Calculated properties

- Cu$_3$Sn (Pmmn), under biaxial strain of +0.8% in the (001) plane: PBE longest Cu–X distance (X = first-shell neighbor) 2.975 Å, strain perpendicular to the (001) plane -1.247 %
- LiNi$_3$Cu$_3$Sn (Amm2): r²SCAN longest Cu–X distance (X = first-shell neighbor) 2.723 Å
- Ni$_3$Cu$_3$Sn$_2$ (Pm), uniaxially strained by -2% along [100]: r²SCAN longest Cu–X distance (X = first-shell neighbor) 2.772 Å, mean transverse strain ε$_{trans}$ 0.760 %
- Hf$_4$AuCu (C2/m), under biaxial strain of -3% in the (001) plane: PBE longest Cu–X distance (X = first-shell neighbor) 3.312 Å, strain perpendicular to the (001) plane 2.946 %
- Ag3CuIn8 (C222), -2.4% uniaxial strain along [100]: r²SCAN longest Cu–X distance (X = first-shell neighbor) 2.900 Å, mean transverse strain ε$_{trans}$ 0.900 %
- Cu5NiSn2 (Pm), +1.6% uniaxial strain along [001]: PBEsol longest Cu–X distance (X = first-shell neighbor) 2.873 Å, mean transverse strain ε$_{trans}$ -0.541 %
- CuP$_2$ (P2$_1$/c), under biaxial strain of +1% in the (010) plane: PBE longest Cu–X distance (X = first-shell neighbor) 2.498 Å
- Ni$_2$Cu$_3$ (C2/m), under biaxial strain of -3% in the (001) plane: r²SCAN longest Cu–X distance (X = first-shell neighbor) 2.576 Å, strain perpendicular to the (001) plane 3.501 %
- MoNiCuAl (Pmmm), under biaxial strain of +1% in the (001) plane: PBEsol longest Cu–X distance (X = first-shell neighbor) 2.646 Å, strain perpendicular to the (001) plane -1.265 %
- CoAg$_2$Cu (Ama2), uniaxially strained by -1% along [010]: PBEsol longest Cu–X distance (X = first-shell neighbor) 2.966 Å, mean transverse strain ε$_{trans}$ 0.369 %
- AgCu$_2$Sn (Pm), uniaxially strained by -0.8% along [010]: LDA longest Cu–X distance (X = first-shell neighbor) 3.127 Å, mean transverse strain ε$_{trans}$ 0.360 %
- Ru$_2$CuNi (Pmmm), under biaxial strain of +3% in the (001) plane: PBEsol longest Cu–X distance (X = first-shell neighbor) 2.641 Å, strain perpendicular to the (001) plane -3.398 %
- Co7Cu (C2/m), -1% uniaxial strain along [001]: PBEsol longest Cu–X distance (X = first-shell neighbor) 2.484 Å, mean transverse strain ε$_{trans}$ 0.399 %
- CoCu$_3$ (Cmmm): PBEsol longest Cu–X distance (X = first-shell neighbor) 2.521 Å
- PtCu$_3$Al$_8$ (C222), under biaxial strain of -3% in the (100) plane: PBEsol longest Cu–X distance (X = first-shell neighbor) 2.563 Å, strain perpendicular to the (100) plane 2.740 %
- Co$_3$Cu$_3$Sn$_2$ (Pmm2): PBEsol longest Cu–X distance (X = first-shell neighbor) 2.878 Å
- NiCuAl$_2$ (P2/m), under biaxial strain of +1% in the (001) plane: PBEsol longest Cu–X distance (X = first-shell neighbor) 2.737 Å, strain perpendicular to the (001) plane -0.615 %
- TiNbCu$_4$ (Amm2), under biaxial strain of +0.5% in the (001) plane: r²SCAN longest Cu–X distance (X = first-shell neighbor) 2.918 Å, strain perpendicular to the (001) plane -0.528 %
- Au$_5$Cu$_3$Sn$_8$ (C2/m), under biaxial strain of +0.75% in the (001) plane: r²SCAN longest Cu–X distance (X = first-shell neighbor) 2.796 Å, strain perpendicular to the (001) plane -0.807 %
- CuAl$_5$ (Pmmn): r²SCAN longest Cu–X distance (X = first-shell neighbor) 2.836 Å
- IrCu$_2$Al$_3$ (Fmm2), P = 6 GPa: r²SCAN longest Cu–X distance (X = first-shell neighbor) 2.702 Å, relative volume change -3.532 %
- MnCu$_3$ (Cmmm), uniaxially strained by -0.75% along [010]: PBEsol (remark: not the ground state) longest Cu–X distance (X = first-shell neighbor) 2.592 Å, mean transverse strain ε$_{trans}$ 0.310 %
- Ni$_2$CuSn (Amm2), P = 1.5 GPa: PBE longest Cu–X distance (X = first-shell neighbor) 2.861 Å, relative volume change -0.997 %
- Cu2WS2Se2 (P2), +4.5% uniaxial strain along [010]: rev-vdW-DF2 longest Cu–X distance (X = first-shell neighbor) 2.888 Å